Crystal; Symmetry; Case; Functional; Remark; Result; expt.
NbO2 (niobium dioxide); Fm-3m; -; AM05; -; "mean density of states in a window of roughly ±0.2 eV centred on EF 1.141 states/eV per atom; Fermi-surface average of vF 1.952 10⁵ m/s"; -
CsCl-type GaRu; -; -; revPBE; -; "mean density of states in a window of roughly ±0.2 eV centred on EF 0.953 states/eV per atom; Fermi-surface average of vF 4.557 10⁵ m/s"; -
Li3Zr2Ir3B; R3m; -2.25% uniaxial strain along [0001], other dimensions held; PBEsol; -; "mean density of states in a window of roughly ±0.2 eV centred on EF 0.570 states/eV per atom; energy relative to the unstrained structure 5.834 meV atom⁻¹; stress along the uniaxial loading direction (positive for tension) -5.857 GPa"; -
MoB (molybdenum monoboride); I4_1/amd; -2.4% biaxial strain parallel to (001); TPSS; doubtful: the average over energy may be far from the value at the Fermi level itself, and can even change the other way; mean density of states in a window of roughly ±0.2 eV centred on EF 0.317 states/eV per atom; -
Heusler GaMnCo2; Fm-3m; -; r2SCAN; -; "mean density of states in a window of roughly ±0.2 eV centred on EF 0.655 states/eV per atom; Fermi-surface average of vF 2.422 10⁵ m/s; spin polarization around the Fermi energy 17.64 %; largest local magnetic moment (spin contribution) 3.030 μB"; ordered moment = 3 μB (L21, for Mn)
SnMnCu2O4; I-42m; -; r2SCAN; doubtful; "mean density of states in a window of roughly ±0.2 eV centred on EF 0.335 states/eV per atom; spin polarization around the Fermi energy 67.90 %"; -
Al2Nb; I4/mmm; -; PBE; -; "mean density of states in a window of roughly ±0.2 eV centred on EF 0.722 states/eV per atom; Fermi-surface average of vF 4.467 10⁵ m/s"; -
GaAuO2; P6_3/mmc; -; PBEsol; doubtful; mean density of states in a window of roughly ±0.2 eV centred on EF 0.038 states/eV per atom; -